Within hybrid DFT (HSE06), Hf3In3Al2 [P-62m] is found to have an average volume per atom of 20.6 Å^3/atom.

Within r2SCAN0, Rb₂Ag₂SeTe [#187] is found to have a theoretical Eg of 1.66 eV.

Within SevenNet-0 (machine-learned potential), Cu₆ZnGe [#187] is found to have an incompressibility of 117 GPa.

AgNCO [#63] (+1.6% biaxial strain in the (010) plane, other dimensions held) was studied in rVV10, where its theoretical smallest direct gap equals 2.051 eV.